compound & space group & system & theory & E_vac − E_F [eV] \\
\hline
(10-10) Lu₂N₃Zr surface & P6₃/mmc, #194 & - & r2SCAN & 3.02 \\
(116) B₆BaC₃La₂Ni₆ surface & I4/mmm, #139 & NM calculation & r2SCAN & 3.19 \\
FeCoGe2 & P21 & (201) surface & r2SCAN & 4.72 \\
(010) Al₃Pd surface & Cmcm, #63 & - & PBEsol & 4.56 \\